{"formula": "H-passivated Si₀.₅Ge₀.₅(100)-2×1 (one H on every dimer atom) after an uptake of 1.6 HCl/nm²", "case": "recoil ejection of SiH2 from the surface, kick along the outward normal to the group SiH2 as a whole, which has 1 Si-Si and 1 Si-Ge bonds to the surface and whose Si lies 1.87 Å below the highest atom, 1.22 nm² cell at 0 K, one trajectory after a recoil of 5.673 eV", "xc": "r2SCAN molecular dynamics", "restoring force on the SiH₂ group at t = 8.95 fs [eV/Å]": 2.92, "restoring force on the SiH₂ group at t = 19.46 fs [eV/Å]": 3.47, "restoring force on the SiH₂ group at t = 33.43 fs [eV/Å]": 2.60, "restoring force on the SiH₂ group at t = 52.35 fs [eV/Å]": 1.11, "restoring force on the SiH₂ group at t = 85.35 fs [eV/Å]": 0.33, "restoring force on the SiH₂ group at t = 131.55 fs [eV/Å]": 0.01}